Calculated properties

Compound	Space group	Theory	Mean Ti–neighbor distance (12 nearest neighbors) [angstrom]	Mean Hf–neighbor distance (12 nearest neighbors) [angstrom]
monoclinic Au2TiHf	C2/m, no. 12	r2SCAN meta-GGA	2.956	2.982